crystal, space group, system, functional, remark, result
HZO (HfZrO4), Pc, "fluorine-carbon pair (F_O–C_O), polar orthorhombic phase, Hf and Zr in alternate (001) planes, charge 0, spin 1/2, on the O site with 1 Hf and 2 Zr at a mean 2.11 Å and the O site with 2 Hf and 2 Zr at a mean 2.19 Å, about C1 symmetry, nucleus: O with 2 Hf at 2.12 to 2.23 Å and 2 Zr at 2.15 to 2.27 Å, 2.55 Å from the atom with the most spin", HSE06, this charge is never the stable one, isotropic ¹⁷O hyperfine coupling a -22.9 MHz; axial ¹⁷O hyperfine coupling b (A∥ = a + 2b) -8.43 MHz; quadrupole coupling eQVzz/h of ¹⁷O -1.14 MHz; field-gradient asymmetry η 0.84; net spin on the atom (in its Voronoi cell) 0.055 electrons; net s spin on the atom (in its PAW sphere) 0.003 electrons
one Si atom on free-standing monolayer h-BN with a single B vacancy, -, -, rev-vdW-DF2 on r2SCAN+rVV10 geometries, "r2SCAN+rVV10 missed the one such barrier measured; only between two bound sites, not for getting free; leaving the opening costs more; partly strain, at r2SCAN+rVV10's lattice constant", barrier to pass through the sheet from where it lands 2.11 eV